Simulation summary

compound, symmetry, case, method, remark, result
"(2,4-dimethylpentadienyl)(ethylcyclopentadienyl)ruthenium adsorbed on Si(100)-(2×1), with one OH and one H on each dimer, and every OH on the same side of the row", -, "coverage 0.85 per nm², intact", ωB97M-V//r²SCAN+rVV10, not checked against measurements, "electronic adsorption energy ΔE_ads, exothermic negative -1.00 eV"
a shorted capacitor of polar (Pca21) HfO2 (001) between Ta(110) electrodes, -, "8 cation planes thick, bcc Ta strained to fit the film, abrupt single-domain model, polarization counted from cubic fluorite, at the interface that the polarization points toward", r²SCAN+rVV10, not checked against measurements, interface distance d from the film's terminal cations to the electrode's first atomic layer 2.63 Å; buckling of the interfacial electrode plane 0.69 Å; areal Bader charge density of the nearer half of the electrode 0.78 e/nm²; average atoms-in-molecules (AIM) charge q(O) of the film's outermost oxygen -1.32 e; maximum O–cation rumpling at the film's termination (positive for O outward) 1.04 Å
ferroelectric Pca2_1 Hf0.5Zr0.5O2(001) film sandwiched between N-terminated WN(0001) electrodes under short-circuit conditions, -, "8 cation planes thick, ordered alloy, NiAs-type WN strained to fit the film, abrupt single-domain model, polarization counted from cubic fluorite", r²SCAN+rVV10, this method missed its lab check; the electrode is strained by up to 7.2%; the relaxation didn't fully converge; an electrode reconstructed; includes any change in the interface's bonding, "n-type SBH difference between polarization states (away from minus toward the electrode) -1.49 eV; Δφ_Bn on switching P from pointing toward the electrode to pointing away from it, scaled to the thick-film limit -1.05 eV; effective screening length λ_eff -0.085 Å"
gas-phase reaction SiF3(NH2)⁻ → SiF2(NH2) + F⁻, -, -, ωB97M-V//ωB97X-D3(BJ), not checked against measurements; the ion is at best metastable; a dipole-bound anion wouldn't show in this basis, D(0 K) 2.87 eV
"I–Hf pair (neutral atoms, isolated)", -, "lowest electronic state found, classical scattering by the repulsive part of the potential, by centre-of-mass energy", scalar-relativistic ωB97M-V, not checked against measurements, momentum-transfer cross section at 100 eV 5.89 Å²; momentum-transfer cross section at 300 eV 3.72 Å²; momentum-transfer cross section at 1000 eV 2.09 Å²; momentum-transfer cross section at 3000 eV 1.17 Å²
NiAl (CsCl structure) Σ3 (112)[1-10] STGB containing S substituted for Ni, -, 4.98 solute atoms per nm², PBEsol + Landauer transport, the same calculation in r2SCAN missed its lab check on pure metals' clean boundaries; may not be converged, RA_doped − RA_clean 1.41 fΩ m²; RA product 1.69 fΩ m²; electron reflection coefficient R (mean) 64.0 %; G/A (Landauer) 0.3782 ×10¹⁵ S/m²
[Ru(OH)2(H2O)4](aq), -, "distorted octahedral, singlet", B3LYP-D4/C-PCM with no outer waters, -, Ru–OH bond length 2.091 Å; shortest Ru–O(aqua) bond length 2.150 Å; longest Ru–OH2 bond length 2.223 Å
oxygen vacancy with incorporated fluorine near the interface between amorphous HfO2 and the amorphous In3GaZn2O8 beneath it, -, 0.5 Å into the amorphous In3GaZn2O8 from interface 2, r2SCAN, one site in one model; the defect moves or rebonds away from this site; a lower structure may be missing; not checked against measurements, "passivation energy with respect to molecular F2 for E_F at midgap of amorphous In3GaZn2O8 (exothermic < 0) -2.90 eV; reaction energy of passivation by HF with release of 1/2 H2, Fermi level at midgap of amorphous In3GaZn2O8 (negative = exothermic) -0.08 eV"
amorphous phase of In-Ga-Zn-O with 5:1:3 cation stoichiometry, -, "O atom (neighbours Zn at 1.96 Å (which has 4 O), Zn at 2.09 Å (5 O), In at 2.16 Å (6 O), In at 2.18 Å (6 O)), defect-free, quenched sample 1, 1 eV broadening, energy scale calibrated to ZnO's measured peak", r²SCAN with a full core hole, such values missed their lab check; a learned potential made the glass, "O K-edge XANES onset energy at σ = 0.25 Mb 531.96 eV; O K-edge XAS intensity-weighted average energy (IWAE, 528–548 eV) 538.29 eV; 1st peak energy in O K-XANES (of 2 peaks) 533.7 eV; O K-edge XAS peak position (peak 2 of 2) 538.3 eV"
CH3C(O)CHC(CH2)O dissociation into CH3C(CH)O and CH2CO on the Si-terminated (011) surface of MnP-type RhSi (lattice axes b < a < c), -, -, rev-vdW-DF2, -, "length of the breaking C-C bond at the TS 2.13 Å; imaginary frequency of the transition state (magnitude, rigid slab) 263 cm-1; Bader charge on the adsorbate in the transition state (net) -1.91 e; ZPE correction to E_a,fwd -0.05 eV"
Mg_Si defect in the topmost plane of the Si-terminated (10-12) surface of TaSi2, -, -, BEEF-vdW on rescaled rev-vdW-DF2 geometries, the same calculation in rev-vdW-DF2 missed its lab check on pure metals, "ΔE_sub (Mg from Mg(s), Si to Si(s)) 1.02 eV; segregation energy E_seg with respect to the same type of site at a depth of 4.2 Å (negative if this site is favoured) -0.59 eV"
parkerite-type Rh3Bi2S2, -, "r2SCAN structure, axes c < b < a", LAK, -, Fermi velocity averaged over the Fermi surface 4.21 ×10⁵ m/s
gaseous WCl5(AsH3), -, name: (arsine)pentachlorotungsten, ωB97M-V//ωB97X-D3(BJ), not checked against measurements, vertical electron affinity (VEA) 3.24 eV; adiabatic electron affinity (AEA) 3.53 eV
non-crystalline In-Zn oxide of metal composition In:Zn = 2:1, -, "In atom (bonded to 6 O; 3.85 Å from the defect) at an O vacancy holding two H (charge 0; as two H on metals; the missing O was bonded to 4 In; nearest metals In at 2.1 Å, In at 2.2 Å, In at 2.7 Å, In at 3.0 Å and In at 3.5 Å)", r2SCAN, not checked against measurements; a learned potential made the glass; the structure isn't a minimum in HSE06; with the core hole its sign may differ, "ΔE_B(In 1s, initial state) with respect to the pristine-film In average 0.25 eV; In 1s BE shift (initial state only, same atom, defective minus pristine) 0.06 eV"
interstitial Au in amorphous Ta36Si14N50, -, "relaxed from the largest voids, mean over sites", r2SCAN, a learned potential made the glass, "Au Bader charge in the transition state for the lowest-barrier migration hop -0.53 e; Bader volume of Au at the transition state of the easiest hop 22.1 Å³; m_Au at the transition state (TS) of the lowest-barrier hop 0.0 μB; d_min(Au–X), X = any atom, at the lowest-energy-barrier saddle point 2.15 Å"
"e + GeHF → H + GeF+ + 2e (dissociative ionization, gas phase)", -, -, PBE0-D3(BJ)//ωB97X-D3(BJ), not checked against measurements, thermodynamic energy threshold E_thr at 0 K 10.28 eV
"(Li, In)-codoped w-ZnO with Li on 25% and In on 25% of cation sites", -, "stress-free, one quasi-random Zn24Li12In12O48 cell", PBEsol, "not checked against measurements; the gap is narrow, which makes responses unsure", "ε_⊥(0) relative to c at fixed strain 11.42; c-axis static dielectric constant, strain-clamped 15.05"
an isolated pair of neutral S and Bi atoms, -, "lowest electronic state found, classical scattering by the repulsive part of the potential, by centre-of-mass energy", scalar-relativistic LDA, not checked against measurements, momentum-transfer cross section at 100 eV 4.59 Å²; momentum-transfer cross section at 300 eV 2.81 Å²; momentum-transfer cross section at 1000 eV 1.50 Å²; momentum-transfer cross section at 3000 eV 0.759 Å²
the product complex of the gas-phase ligand exchange TiBr4 + AlCl3 → TiBr3Cl + AlBrCl2, -, singlet, PBE0-D3(BJ)//ωB97X-D3(BJ), not checked against measurements, enthalpy relative to the separated reactants at 298 K -57.7 kJ mol⁻¹
the gas-phase dissociative electron attachment e⁻ + TiH2F2 → TiHF2 + H⁻, -, -, r²SCAN-D4//ωB97X-D3(BJ), not checked against measurements, thermodynamic energy threshold E_thr at 0 K 1.86 eV
oxidation of the Si-Si bond in the silicon cluster model SiHF2-SiH3 by H2O2 in aqueous solution, -, "3 further explicit waters, etchant at 1 mol/L, multistep oxidation", ωB97M-V/SMD//B3LYP-D4, this method missed its lab check, gas-phase electronic contribution to the activation free energy at 25 °C -16.5 kJ mol⁻¹; continuum solvation component of the Gibbs free energy barrier at 25 °C 24.7 kJ mol⁻¹; zero-point component ΔE_ZPE of the Gibbs activation energy at 25 °C 0.6 kJ mol⁻¹; thermal contribution to the activation enthalpy (excluding zero-point energy) at 25 °C -1.4 kJ mol⁻¹; activation entropy term −TΔS‡ at 25 °C 53.6 kJ mol⁻¹
amorphous phase of In-Ga-Zn-O with 1:3:6 cation stoichiometry, -, "Zn atom (bonded to 3 O; to 4 O without the defect; 1.87 Å from the defect) at an O vacancy (charge 0; the missing O was bonded to 1 In, 1 Ga and 2 Zn; nearest metals Ga at 1.7 Å, Zn at 1.7 Å, Zn at 1.9 Å, In at 2.8 Å and Ga at 3.5 Å)", LAK on r²SCAN geometries, such values missed their lab check; a learned potential made the glass, ⁶⁷Zn C_Q 25.6 MHz
F at the coincidence interface of Rh(111) with Si-terminated 3C-SiC(111), -, "one solute atom per 0.75 nm², matched at 4:3 surface cells, rotated by 30°, SiC strained by 0.7% and 0.7%", r2SCAN, "this method missed its lab check; an idealized interface, with no sites tried inside the SiC; the conductor would break within itself first; includes a transfer of charge that parted faces wouldn't have", "Rice-Wang strengthening energy per solute atom (positive = strengthening, negative = embrittling), solute remaining on the SiC surface -4.32 eV; change in Griffith work of interfacial separation due to the solute, per unit area, solute on the SiC free surface after cleavage -0.92 J m-2"
orthorhombic titanium monosilicide, "Pnma, no. 62", "point defect B_i, most stable site, B next to 2 Si and 4 Ti", r2SCAN, -, "B vibrational energy ħω (lowest of three modes, frozen host lattice) 52 meV; intermediate ħω of the three localized B modes in a rigid host lattice 88 meV; ħω_max of the three B modes (fixed host) 89 meV"